crystal, space group, system, functional, result
Li2SrCdSb2, Pmc2_1, -, PET-MAD-S 1.6 (machine-learned potential), compression modulus 27 GPa
Hf3AlN, Cmcm, "biaxial ε∥ = +0.75%, (001) plane", DFT (PBE), V/N 17.0 Å^3/atom